At the r2SCAN+rVV10 level, a hexagonal C(0001)/tetragonal Ba<sub>2</sub>HfS<sub>4</sub>(001) stack (remark: this method failed a lab check: work of separation) shows an ideal work of separation (W<sub>sep</sub>) of 0.314 J/m^2. At the r2SCAN meta-GGA level, ZnSe(001) contacted by Ta shows an areal energy density of the interface of 0.678 J/m^2. At the r2SCAN+rVV10 with HSE06 band edges level, P4/mmm potassium tetrachloroplatinate (100) grown on P63mc cadmium sulfide (10-10) shows a valence band discontinuity ΔE<sub>v</sub> (positive if higher in K<sub>2</sub>PtCl<sub>4</sub>) of 0.310 eV and a conduction band discontinuity ΔE<sub>c</sub> (positive if higher in K<sub>2</sub>PtCl<sub>4</sub>) of 1.19 eV. According to r2SCAN+rVV10, a fcc Al(110)/monoclinic GaTe(20-1) stack has a minimum interfacial distance of 3.18 Å and an interface dipole (ID) of 0.144 eV. According to r2SCAN+rVV10, P4132 Ta3Al2C(100) on Immm Rb2PtS2(001) (remark: this method failed a lab check: work of separation) has an ideal work of separation (W<sub>sep</sub>) of 1.30 J/m^2. According to r2SCAN+rVV10 with HSE06 band edges, tetragonal BaTiO<sub>3</sub>(110) deposited on tetragonal SnO<sub>2</sub>(110), lattice match 2 has a valence band discontinuity ΔE<sub>v</sub> (positive if higher in BaTiO<sub>3</sub>) of 0.476 eV and a conduction band discontinuity ΔE<sub>c</sub> (positive if higher in BaTiO<sub>3</sub>) of 0.908 eV. At the r2SCAN+rVV10 with HSE06 band edges level, monolayer Sb2Te3 on Sn(100) (remark: this method failed a lab check: a barrier's change between two contacts, against spectra) shows an n-type SBH of -0.111 eV and a p-type SBH of 0.845 eV. According to r2SCAN+rVV10 with HSE06 band edges, rhombohedral AlF<sub>3</sub>(01-12) deposited on hexagonal GaN(10-10) has a valence band discontinuity ΔE<sub>v</sub> (positive if higher in AlF<sub>3</sub>) of -5.28 eV and a conduction band discontinuity ΔE<sub>c</sub> (positive if higher in AlF<sub>3</sub>) of 2.27 eV.